First-principles data

compound  system  theory  remark  nuclear quadrupole coupling constant C_Q of ⁶⁷Zn [MHz]  quadrupolar asymmetry parameter η_Q
a-InGaZnO4  Zn atom (neighbours O at 1.84, 1.87 and 1.96 Å; nearest metal Ga at 3.05 Å; 2.42 Å from the defect) at an O vacancy (charge +2; the missing O was bonded to 2 In and 1 Zn; nearest metals In at 1.9 Å, In at 2.3 Å, Zn at 2.4 Å, Ga at 3.4 Å and Ga at 3.5 Å)  LAK on r2SCAN geometries  such values missed their lab check; a learned potential made the glass; includes a lasting rearrangement of the glass  53.0  0.38